First-principles data

Crystal & Symmetry & Theory & Mean atomic volume [Å3/atom] \\
\hline
AgGdO3 & Pbcm & r2SCAN & 13.6 \\
Ag2Hg5GeS8 & I-4m2 & r2SCAN+rVV10 & 24.4 \\
N4OTi5 & C2/m & r2SCAN & 9.6 \\
AgCuGaInTe4 & I-4 & HSE06+D3 & 29.1 \\